DFT results

Compound; System; Functional; Remark; Formation energy at the metal gate Fermi level, chemical potential from N2 molecules [eV]
V_N defect in the TiN(111)–m-HfO2(001)–TiN(111) sandwich; within the electrode, d = 1.1 Å from interface 1, site with 6 Ti bonds, 6.3×10¹³ cm^-2; DFT-r2SCAN; "one site in one model; not checked against measurements"; 3.65